DFT results

formula	symmetry	case	theory	remark	ΔE_sub [eV]
CaPbS2	R-3m	Sc substituting for Ca, 1 in 7	MACE-MPA-0 (machine-learned potential)	-	0.62
SiGe	Imm2, #44	antimony dopant on a germanium site, 1 in 16	optB86b-vdW	doubtful: it includes the strain energy of another functional's geometry	0.89
In3P2As	P3m1, #156	cadmium dopant on an indium site (next to 3 As and 1 P), 1 in 12	SCAN	doubtful: it includes the strain energy of another functional's geometry	0.94
Pt2BaS3	P41212, #92	strontium dopant on a barium site, 1 in 4	GGA-PBEsol	doubtful: it includes the strain energy of another functional's geometry	0.43
yttria	R-3c, #167	lanthanum dopant on an yttrium site, 1 in 12	GGA-PBE	-	0.54
Mo3WN4	Cm, #8	vanadium dopant on a tungsten site (site 1 of 2), 1 in 4	PET-OMAD-S (machine-learned potential)	doubtful	-1.71
Ru4LaCe	F-43m, #216	yttrium dopant on a cerium site, 1 in 4	GGA-PBEsol	-	0.07
Nb4WCN4	P3m1	F substituting for C, 1 in 4	GGA-PBEsol	-	-0.70